orthorhombic Co3 Hf1 In3 Ir3 Lu2 [Imm2] / DFT-r2SCAN (remark: not the ground state) / crystal density: 13.36 g/cm3 / average nearest-neighbor distance ⟨d$_{NN}$⟩: 2.753 Å / lattice parameter a: 4.563 Å / b-axis lattice constant: 13.70 Å / lattice parameter c: 6.467 Å / avg. distance from Lu to its 8 NNs: 2.831 Å
orthorhombic Cu5 Si1 [Cmmm] / DFT-PBEsol / lowest zone-centre optic mode frequency (negative when imaginary): 144.0 cm⁻¹
rhombohedral S5 Se1 Zr3 [R3] / HSE06+D3(BJ) / mean atomic volume: 21.8 Å3/atom
cubic Hf1 Pt1 Si1 [F$\bar{4}$3m] / MACE-MPA-0 (machine-learned potential) / lowest zone-centre optic mode frequency (negative when imaginary): 174.1 cm⁻¹